DFT results

4H-SiC (P63mc), silicon-site vanadium complexed with the hydrogen interstitial, 4H polytype, charge 0, spin 1, on the quasi-cubic site of Si, about Cs symmetry, nucleus: C with 3 Si at 1.84 Å and 1 V at 1.97 Å, 1.97 Å from the atom with the most spin, mean of 2 alike
functional: PBEsol on HSE06 geometries
isotropic ¹³C hyperfine coupling constant: -8.86 MHz
¹³C anisotropic hyperfine parameter b (A∥ = a + 2b): 1.60 MHz
Voronoi spin population of the atom: 0.013 electrons